Simulation summary

Task: estimate the r2SCAN meta-GGA result for Zr5Ga2Se2 (space group Cmce).
Answer: reflectance (450 nm) 45 %, reflectance (550 nm) 47 %, reflectance (633 nm) 48 % and reflectance (650 nm) 48 %